{"formula": "tetragonal Sr2IrAgN", "sg": "P4/mmm", "xc": "r2SCAN", "electric field gradient Vzz at Ir [×10²¹ V/m²]": -53.6, "asymmetry parameter η of the Ir EFG tensor": 0.00}
{"formula": "monoclinic PdAuF4", "sg": "C2/c", "xc": "r2SCAN", "electric field gradient Vzz at Au [×10²¹ V/m²]": 16.6, "asymmetry parameter η of the Au EFG tensor": 0.35, "absolute value of eQV_zz/h at the gold nucleus [MHz]": 219, "highest nuclear quadrupole resonance frequency of gold [MHz]": 112}
{"formula": "tetragonal FeNiIr2", "sg": "I-4m2", "xc": "r2SCAN", "electric field gradient Vzz at Fe [×10²¹ V/m²]": -0.26}
{"formula": "monoclinic Y6Au2TeSe3", "sg": "C2/m", "xc": "r²SCAN+rVV10", "electric field gradient Vzz at Au [×10²¹ V/m²]": -26.4, "asymmetry parameter η of the Au EFG tensor": 0.56, "absolute value of eQV_zz/h at the gold nucleus [MHz]": 350, "highest nuclear quadrupole resonance frequency of gold [MHz]": 184}
{"formula": "HgCd3O4", "sg": "Pmn21", "xc": "r2SCAN", "electric field gradient Vzz at Hg [×10²¹ V/m²]": 9.99, "asymmetry parameter η of the Hg EFG tensor": 0.11, "absolute value of eQV_zz/h at the mercury nucleus [MHz]": 93.5, "highest nuclear quadrupole resonance frequency of mercury [MHz]": 46.8}
{"formula": "La3IrGe3", "sg": "C2/m", "xc": "r2SCAN", "electric field gradient Vzz at Ir [×10²¹ V/m²]": 15.0, "asymmetry parameter η of the Ir EFG tensor": 0.13, "absolute value of eQV_zz/h at the iridium nucleus [MHz]": 297, "highest nuclear quadrupole resonance frequency of iridium [MHz]": 149}
{"formula": "tetragonal CaNiIrGa2", "sg": "I-4m2", "xc": "r2SCAN", "electric field gradient Vzz at Ni [×10²¹ V/m²]": -0.30}
{"formula": "tetragonal SrMg2Ir2", "sg": "I4/mmm", "xc": "r2SCAN", "electric field gradient Vzz at Ir [×10²¹ V/m²]": 13.5, "asymmetry parameter η of the Ir EFG tensor": 0.00, "absolute value of eQV_zz/h at the iridium nucleus [MHz]": 266, "highest nuclear quadrupole resonance frequency of iridium [MHz]": 133}
{"formula": "tetragonal BaAuGa2Ge", "sg": "I-4m2", "xc": "r2SCAN", "electric field gradient Vzz at Au [×10²¹ V/m²]": -13.4, "asymmetry parameter η of the Au EFG tensor": 0.00}
{"formula": "tetragonal ZrTi2AuC", "sg": "P4/mmm", "xc": "r2SCAN", "electric field gradient Vzz at Au [×10²¹ V/m²]": 3.47, "asymmetry parameter η of the Au EFG tensor": 0.00, "absolute value of eQV_zz/h at the gold nucleus [MHz]": 45.9, "highest nuclear quadrupole resonance frequency of gold [MHz]": 22.9}
{"formula": "rhombohedral K3Pa3PuTe8", "sg": "R-3m", "xc": "r²SCAN+rVV10", "electric field gradient Vzz at K [×10²¹ V/m²]": -0.75, "asymmetry parameter η of the K EFG tensor": 0.57, "absolute value of eQV_zz/h at the potassium nucleus [MHz]": 1.10, "highest nuclear quadrupole resonance frequency of potassium [MHz]": 0.580}
{"formula": "monoclinic BaPtSi4", "sg": "C2/m", "xc": "r2SCAN", "electric field gradient Vzz at Pt [×10²¹ V/m²]": 6.99, "asymmetry parameter η of the Pt EFG tensor": 0.44}